Task: estimate the PBE result for Hf substituting for Ta (site 1 of 2) in TaNbC (P2/m) (1 in 8).
Answer: substitution energy 0.04 eV

Task: estimate the PET-OMat-S (machine-learned potential) result for the Ga_{Ta} defect in WTaS2Se2 (P-6m2, hexagonal) (1 in 4) (remark: doubtful: it includes the strain energy of another functional's geometry).
Answer: substitution energy 3.55 eV

Task: estimate the optB88-vdW result for the P_{As} defect in cubic BAs (1 in 27) (remark: doubtful: it includes the strain energy of another functional's geometry).
Answer: substitution energy -0.77 eV

Q: What does PBEsol give for the Ge_{Sb} defect in Na2Mn2AsSb (P4mm, tetragonal) (1 in 4) (remark: not the ground state)?
A: The substitution energy is 0.09 eV.

Task: estimate the r2SCAN+D3(BJ) result for the Nb_{Ta} defect in tantalum tungsten sulfide TaWS4 (P-6m2, hexagonal) (1 in 4).
Answer: substitution energy -0.05 eV

Task: estimate the PET-OMat-S (machine-learned potential) result for the Hf_{Zr} defect in zirconium molybdenum nitride ZrMoN2 (P3m1, trigonal) (1 in 9).
Answer: substitution energy 0.04 eV

Q: What does PET-OMat-S (machine-learned potential) give for the P_{Ge} defect in GeSi5 (P-1, triclinic) (1 in 4)?
A: The substitution energy is 0.14 eV.

Task: estimate the PBEsol result for vanadium at the Ta position in tantalum niobium nitride TaNbN2 (P-6m2, hexagonal) (1 in 9).
Answer: substitution energy 0.12 eV

Q: What does PET-OMat-S (machine-learned potential) give for the C_{Si} defect in platinum indium silicide Pt5InSi (P4/mmm, tetragonal) (1 in 4)?
A: The substitution energy is 4.75 eV.

Task: estimate the PET-MAD-S 1.6+D3(BJ) (machine-learned potential) result for As substituting for S in MoSSe (R3m) (under -3% of biaxial strain in the (0001) plane (on the ordered crystal's own axes), 1 in 12).
Answer: substitution energy 1.44 eV

Q: What does WC give for the Zr_{Hf} defect in hafnium titanium nitride HfTiN (Cmmm, orthorhombic) (1 in 8) (remark: doubtful: it includes the strain energy of another functional's geometry)?
A: The substitution energy is 0.03 eV.

Task: estimate the LDA result for Se substituting for Cl in SiPCl (P1) (1 in 10).
Answer: substitution energy 0.66 eV

Q: What does LAK give for Zr substituting for Ti in Ti2AlC MAX phase (P63/mmc) (1 in 16) (remark: doubtful: it includes the strain energy of another functional's geometry)?
A: The substitution energy is 0.44 eV.

Q: What does revPBE give for the Na_{Sr} defect in BaSrGa3Al intermetallic (P3m1, trigonal) (1 in 4) (remark: doubtful: it includes the strain energy of another functional's geometry)?
A: The substitution energy is 1.32 eV.

Q: What does PET-OMAD-S (machine-learned potential) give for the Ag_{Cu} defect (site 1 of 2) in kesterite Cu2ZnGeSe4 (1 in 8)?
A: The substitution energy is 0.29 eV.

Task: estimate the PET-OMAD-S (machine-learned potential) result for the N_{Se} defect in CdI2-type HfSe2 (1 in 18) (remark: doubtful: it includes the strain energy of another functional's geometry).
Answer: substitution energy 0.25 eV

Q: What does PET-OMat-S (machine-learned potential) give for the In_{Cd} defect in cadmium magnesium oxide CdMg3O4 (Amm2, orthorhombic) (1 in 4)?
A: The substitution energy is -0.18 eV.

Task: estimate the PET-OMat-S (machine-learned potential) result for the I_{Te} defect (next to 3 W) in niobium tungsten telluride NbWTe4 (P-6m2, hexagonal) (1 in 16) (remark: doubtful: it includes the strain energy of another functional's geometry).
Answer: substitution energy 0.77 eV

Task: estimate the PET-OMat-S (machine-learned potential) result for the Y_{Zr} defect in hafnium zirconium oxide HfZrO4 (Cmmm, orthorhombic) (1 in 4).
Answer: substitution energy 2.26 eV

Task: estimate the LDA result for vanadium at the W position in tungsten molybdenum sulfide WMoS4 (P-6m2, hexagonal) (1 in 4) (remark: doubtful: it includes the strain energy of another functional's geometry).
Answer: substitution energy -0.15 eV

Task: estimate the PBE+D3(BJ) result for the Bi_{S} defect (site 2 of 2) in Mo2S2SeTe (P3m1, trigonal) (1 in 8).
Answer: substitution energy 2.20 eV

Task: estimate the LDA result for P substituting for C in Nb2CAl (R-3m) (1 in 7) (remark: doubtful: it includes the strain energy of another functional's geometry).
Answer: substitution energy 1.31 eV

Q: What does r2SCAN give for the Cl_{Se} defect (site 1 of 3) in Hf2Se3Te (P3m1, trigonal) (1 in 12) (remark: doubtful: it includes the strain energy of another functional's geometry)?
A: The substitution energy is -0.60 eV.

Q: What does SevenNet-l3i5 (machine-learned potential) give for the Bi_{Ti} defect in TiGeO4 (Pnc2, orthorhombic) (1 in 4)?
A: The substitution energy is 6.89 eV.

Task: estimate the LDA result for the Ga_{Ge} defect in GeSb2Te4 (R-3m, rhombohedral) (1 in 4).
Answer: substitution energy -0.34 eV

Q: What does PBEsol give for the N_{B} defect (next to 4 Hf and 2 Ta) in hafnium tantalum boride HfTaB2 (P4/mmm, tetragonal) (1 in 16) (remark: doubtful)?
A: The substitution energy is -3.31 eV.

Q: What does r2SCAN+SOC give for the W_{Nb} defect in Nb (I4/mmm, tetragonal) (under +1.5% of biaxial strain in the (001) plane, 1 in 32) (remark: doubtful: it includes the strain energy of another functional's geometry)?
A: The substitution energy is -0.02 eV.

Q: What does LDA give for the Bi_{Si} defect in C40 MoSi2 (1 in 18) (remark: doubtful: it includes the strain energy of another functional's geometry)?
A: The substitution energy is 4.40 eV.

Q: What does PBE give for the Cu_{Ni} defect in nickel cobalt silicide NiCoSi4 (R-3m, rhombohedral) (1 in 4)?
A: The substitution energy is 1.69 eV.

Task: estimate the PET-OMAD-S (machine-learned potential) result for the P_{S} defect in wurtzite ZnS (P63mc, hexagonal) (1 in 18).
Answer: substitution energy 2.01 eV

Task: estimate the PBE+D3(BJ) result for C substituting for P in In3Ga3P2As4 (P2) (1 in 4).
Answer: substitution energy 3.00 eV

Task: estimate the optB86b-vdW result for the Ga_{Si} defect in sodium aluminum silicide NaAlSi (P4/nmm, tetragonal) (1 in 8) (remark: doubtful: it includes the strain energy of another functional's geometry).
Answer: substitution energy 0.15 eV